With r2SCAN meta-GGA, we obtain for the (100) surface of RhAg2F8 (C2/m) (9.6 Å film) (remark: doubtful: it includes the strain energy of another functional's geometry) a surface energy of 0.22 J/m².
With DFT (PBEsol), we obtain for a chlorine dopant on an oxygen site in Sr5Bi2O2 (P4/mmm) (substituted fraction x = 1/8) a substitutional energy of 1.91 eV.
Calculations on a vanadium dopant on a niobium site in NbCoAl (I4mm) (substituted fraction x = 1/9) with r2SCAN meta-GGA yield an electronic DOS in a window of about ±0.4 eV centered on the Fermi energy of 0.618 states/eV per atom, a spin polarization near the Fermi level of -14.62 %, a M_tot per cell of 12.49 Bohr magnetons and a maximum atom-resolved spin moment of 1.298 Bohr magnetons.
Calculations on MgTiAuAg (F-43m) with BEEF-vdW yield an electronic DOS in a window of about ±0.4 eV centered on the Fermi energy of 0.652 states/eV per atom.